Formula  Symmetry  System  Theory  Remark  Result
ZrPd$_{4}$Zn$_{5}$ intermetallic  #123  (110) face, film thickness 4.3 Å  r2SCAN+SOC  doubtful  N(E) within ~0.2 eV of E$_{F}$ 0.588 states/eV per atom
Y$_{4}$PdCu$_{2}$Zn intermetallic  #166  (11$\bar{2}$0) face, film thickness 4.9 Å  HSE06  -  N(E) within ~0.2 eV of E$_{F}$ 0.717 states/eV per atom
BaRhPtIn2  P4/nmm  -  r²SCAN  -  N(E) within ~0.2 eV of E$_{F}$ 0.448 states/eV per atom
Ta2NbWC4  P4mm  (110) surface, 8.8 Å film  HSE06  -  N(E) within ~0.2 eV of E$_{F}$ 0.347 states/eV per atom
Sc$_{4}$C$_{2}$SSe  #187  -  r2SCAN+SOC  -  N(E) within ~0.2 eV of E$_{F}$ 0.052 states/eV per atom
TiSTe  #10  -  rMS-RPBEl  -  N(E) within ~0.2 eV of E$_{F}$ 0.276 states/eV per atom
ZrAuGa intermetallic  #186  (11$\bar{2}$0) face, film thickness 6.5 Å  r²SCAN  -  N(E) within ~0.2 eV of E$_{F}$ 0.897 states/eV per atom
Mo3N2  R-3c  (10-11) surface, 4.2 Å film  r²SCAN  -  N(E) within ~0.2 eV of E$_{F}$ 0.545 states/eV per atom
FeCu$_{2}$Al$_{4}$ intermetallic  #139  (101) face, film thickness 3.8 Å  HSE06  -  N(E) within ~0.2 eV of E$_{F}$ 0.361 states/eV per atom
HfCoSi (hafnium cobalt silicide)  #62  (001) face, film thickness 10.5 Å  r2SCAN+rVV10+SOC  -  N(E) within ~0.2 eV of E$_{F}$ 0.810 states/eV per atom
MgZr$_{6}$Bi$_{2}$ intermetallic  #189  (10$\bar{1}$0) face, film thickness 20.2 Å  LDA  -  N(E) within ~0.2 eV of E$_{F}$ 0.912 states/eV per atom
Hf$_{2}$NiGe$_{2}$ (hafnium nickel germanide)  #12  (010) face, film thickness 5.9 Å  HSE06  -  N(E) within ~0.2 eV of E$_{F}$ 0.562 states/eV per atom
Mn$_{6}$Co$_{5}$Pt intermetallic  #71  (001) face, film thickness 12.1 Å  HSE06  doubtful: the cells may be in different spin or electronic states, so their differences needn't come from the stated change  N(E) within ~0.2 eV of E$_{F}$ 0.284 states/eV per atom; spin polarisation near the Fermi level -19.74 %
Au$_{2}$Ag$_{3}$In$_{2}$ intermetallic  #12  (100) face, film thickness 9.6 Å  OFR2  -  N(E) within ~0.2 eV of E$_{F}$ 0.328 states/eV per atom
Hf$_{5}$Zn$_{3}$ intermetallic  #123  (110) face, film thickness 6.8 Å  PBEsol  -  N(E) within ~0.2 eV of E$_{F}$ 0.985 states/eV per atom
MoPt$_{3}$ intermetallic  #47  -  HSEsol  -  N(E) within ~0.2 eV of E$_{F}$ 0.530 states/eV per atom; Fermi velocity averaged over the Fermi surface 7.051 10⁵ m/s
LaPd$_{4}$Sn$_{6}$ intermetallic  -  (001) thin film, roughly 10 angstroms thick, using the ordered phase's crystallographic axes, outermost tin atoms replaced by lead  N12  -  N(E) within ~0.2 eV of E$_{F}$ 0.481 states/eV per atom
Ti$_{2}$NAs  #160  -  SCAN+rVV10  -  N(E) within ~0.2 eV of E$_{F}$ 0.195 states/eV per atom; Fermi velocity averaged over the Fermi surface 3.851 10⁵ m/s
Ca$_{2}$Mg$_{3}$Au$_{2}$Ga intermetallic  #8  (010) face, film thickness 10.9 Å  PBEsol  doubtful  N(E) within ~0.2 eV of E$_{F}$ 0.566 states/eV per atom
Co$_{2}$Mn$_{2}$SiGe  #187  (11$\bar{2}$0) face, film thickness 7.9 Å  r²SCAN  -  N(E) within ~0.2 eV of E$_{F}$ 0.632 states/eV per atom; spin polarisation near the Fermi level -14.18 %; maximum site-projected spin moment 3.430 μB
Ti$_{5}$WCo$_{4}$ intermetallic  #123  (110) face, film thickness 6.4 Å  r²SCAN  -  N(E) within ~0.2 eV of E$_{F}$ 0.854 states/eV per atom
Rh$_{2}$CoSn intermetallic  #139  -  PBEsol+SOC  -  N(E) within ~0.2 eV of E$_{F}$ 1.026 states/eV per atom; maximum site-projected spin moment 1.700 μB; max. abs. orbital moment on a single atom 0.121 μB
TiTa intermetallic  #129  (001) face, film thickness 6.4 Å  HSE06  -  N(E) within ~0.2 eV of E$_{F}$ 0.800 states/eV per atom
FeCd$_{4}$OSe$_{4}$  #82  (100) face, film thickness 9.1 Å  r2SCAN+rVV10  -  N(E) within ~0.2 eV of E$_{F}$ 0.177 states/eV per atom; spin polarisation near the Fermi level -97.71 %; maximum site-projected spin moment 3.395 μB